{"formula": "Ti6Bi2N", "sg": "P-3m1", "case": "(0001) face, film 9.6 angstroms in thickness", "xc": "PBEsol", "surface energy per unit area [J m-2]": 1.58}
{"formula": "Ba2AuSe", "sg": "Pmmn", "case": "(010) face, film 13.1 angstroms in thickness", "xc": "SOGGA", "remark": "doubtful: it includes the strain energy of another functional's geometry", "surface energy per unit area [J m-2]": 0.37}
{"formula": "MgTiZn2", "sg": "Fm-3m", "case": "(110) face, film 11.1 angstroms in thickness", "xc": "HSE06", "remark": "doubtful: it includes the strain energy of another functional's geometry", "surface energy per unit area [J m-2]": 1.21}
{"formula": "Ca5Au4Ge", "sg": "P4/mmm", "case": "(110) face, film 10.0 angstroms in thickness", "xc": "PET-OMat-S (machine-learned potential)", "surface energy per unit area [J m-2]": 0.50}
{"formula": "CsHgFCl2", "sg": "P21/m", "case": "(010) surface, 6.7 Å film", "xc": "SevenNet-l3i5 (machine-learned potential)", "remark": "doubtful: the cells may differ in a second way, such as a distortion that only some of them made, so their differences needn't come from the stated change", "surface energy per unit area [J m-2]": 0.07}
{"formula": "RhGa4", "sg": "P-42_1c", "case": "(001) face, film 13.0 angstroms in thickness", "xc": "PET-OMat-S (machine-learned potential)", "surface energy per unit area [J m-2]": 0.91}
{"formula": "Co3B", "sg": "Pnma", "case": "(100) face, film 5.1 angstroms in thickness", "xc": "MACE-MPA-0 (machine-learned potential)", "surface energy per unit area [J m-2]": 2.76}
{"formula": "YAlSi", "sg": "P-62m", "case": "(10-10) face, film 6.0 angstroms in thickness", "xc": "PBEsol", "surface energy per unit area [J m-2]": 1.31}